With RPBE//rev-vdW-DF2, we obtain for an adlayer of dmbd on Al-terminated RuAl(100) (1.07 nm² cell, dmbd: 2,3-dimethylbutadiene) (remark: not checked against measurements; a forced packing, past saturation) an E_ads per adsorbate at 3.7 nm⁻² (average, negative = bound) of 0.51 eV and an E_ads per adsorbate at 4.7 nm⁻² (average, negative = bound) of 1.25 eV.
With HSE06 on r²SCAN+rVV10 geometries, we obtain for polar orthorhombic (space group No. 29) Hf0.5Zr0.5O2 co-substituted with Gd (12.5% of cation sites) and Ti (6.25% of cation sites) plus compensating O-site vacancies (3.12% of O sites) (zero stress, one Hf13Zr13Gd4Ti2O62 SQS supercell, coherent switching, oxygen moving across the cation planes, Pbcm pathway) (remark: not checked against measurements; the polar phase is strongly distorted) a transition-state energy for polarization switching, relative to the initial polar state of 154.1 meV per formula unit.
Calculations on an O atom (neighbours Ga at 1.82 Å (which has 4 O), Zn at 1.94 Å (4 O), In at 2.13 Å (5 O); 2.5 Å from the defect) at interstitial H (charge -1; as H on metal; nearest metals Zn at 1.7 Å, In at 1.9 Å, Zn at 2.5 Å, Ga at 3.0 Å and In at 3.1 Å) in amorphous In-Ga-Zn-O (In:Ga:Zn = 3:1:1) with LAK ΔSCF on r²SCAN geometries (remark: not checked against measurements; a learned potential made the glass; usually not the lowest form at this charge; without the cell's charged background, about 0.2 eV higher per unit of positive charge) yield an O 1s core-level shift (CLS) from the mean O binding energy in the pristine film of -0.21 eV.
Calculations on the etch step (*Si)2(*SiF)Si• + CH3Cl(g) → (*Si)2(*SiF)SiCl + CH3(g) (the dangling bond taking Cl from CH3Cl) on Si(100)-2×1 with the dangling bond of every dimer atom saturated by one F (simulation cell of 1.18 nm²) with transition-state theory on HSE06-D3(BJ)//r²SCAN+rVV10 (remark: this method missed its lab check on barriers; semilocal DFT tends to lower or remove radicals' barriers) yield a base-10 logarithm of the reaction rate in s⁻¹ per unoccupied site, starting from the gaseous reactant at 1 Torr and 25 °C of 1.9, a base-10 logarithm of the reaction rate in s⁻¹ per unoccupied site, starting from the gaseous reactant at 1 Torr and 250 °C of 2.6, a base-10 logarithm of the reaction rate in s⁻¹ per unoccupied site, starting from the gaseous reactant at 1 Torr and 600 °C of 3.2, a decadic logarithm of the barrier-crossing rate constant in s⁻¹ from the adsorbed state at 25 °C of 6.2, a decadic logarithm of the barrier-crossing rate constant in s⁻¹ from the adsorbed state at 250 °C of 9.1 and a decadic logarithm of the barrier-crossing rate constant in s⁻¹ from the adsorbed state at 600 °C of 10.7.